Computed values

DFT-PBEsol gives the band of the umbrella of CH3 bonded to Si (3 modes per cell) at the reacting site before the step O-SiMe3* + AlCl3 → O-AlCl2* + SiMe3Cl (earlier: SiMe3(NMe2) binds at O-H and loses NMe2 as HNMe2) on α-cristobalite SiO2(101) surface with 4.9 single silanol groups per nm² (A_cell = 1.6 nm²) (remark: not checked against measurements) an infrared intensity (per cell, field normal to the surface) of 21 km/mol.